DFT results

Crystal; Space group; System; Theory; Remark; Bond length d of the most stretched F–F pair at a shear strain of 28% [angstrom]; Bond length d of the most stretched F–F pair at a shear strain of 31.5% [angstrom]; Bond length d of the most stretched F–F pair at a shear strain of 35% [angstrom]; Bond length d of the most stretched F–F pair at a shear strain of 38.5% [angstrom]; Bond length d of the most stretched F–F pair at a shear strain of 42% [angstrom]; Bond length d of the most stretched F–F pair at a shear strain of 45.5% [angstrom]
SrF2; Fm-3m; fluorite-type structure, in shear on (001) along [100], other stresses relaxed; DFT-r2SCAN; past the first instability in r2SCAN; 3.088; 3.147; 3.213; 3.283; 3.354; 3.428